Within r²SCAN, ordered Ba2.5Sr0.5LaIn4 (I4/mmm, #139) is found to have an E_form of -0.6 eV/atom.
Within HSE, IrBiO4 (P2_1/c, #14) (remark: doubtful: it includes the strain energy of another functional's geometry) is found to have an E_form of -0.8 eV/atom.
In2TeSe (P2/m) was studied in vdW-DF2, where its E_form equals -0.4 eV/atom.
WPd5Pt3 (Imm2, #44) was studied in GGA-PBEsol, where its E_form equals -0.2 eV/atom.
Within MACE-MPA-0 (machine-learned potential), Ca3MgIn4 (P4/mmm, #123) is found to have an E_form of -0.4 eV/atom.
TiPt8 (I4/mmm, #139) was studied in LDA (remark: doubtful: it includes the strain energy of another functional's geometry), where its E_form equals -0.5 eV/atom.
A sheet of ordered HfS1.5Te0.5 (Pm, #6) (layer number N = 1) was studied in rVV10, where its E_form equals -1.4 eV/atom.
HgZn2S2Se (P3m1) was studied in GGA-PBEsol, where its E_form equals -0.5 eV/atom.
Ba2PdAu6Si (R-3m, #166) was studied in HSE (remark: doubtful: it includes the strain energy of another functional's geometry), where its E_form equals -0.5 eV/atom.
Within PET-OMat-S (machine-learned potential), Rb2NiCl5 (I4mm, #107) is found to have an E_form of -1.4 eV/atom.
ordered ZrRhIn0.75Ga0.25 (Imm2, #44) was studied in HSE (remark: doubtful: it includes the strain energy of another functional's geometry), where its E_form equals -0.7 eV/atom.
Li2RuSnO6 (Pnn2, #34) was studied in optPBE-vdW (remark: doubtful: it includes the strain energy of another functional's geometry), where its E_form equals -1.6 eV/atom.